Calculated properties

ZnCu₆O₈ [Fm3̄m, cubic], [111] axis strained uniaxially by -0.5% | r²SCAN | density of states within about 0.4 eV of the Fermi level: 0.457 states/eV per atom | energy relative to the unstrained cell: 0.235 meV/atom | uniaxial stress, positive in tension: -0.423 GPa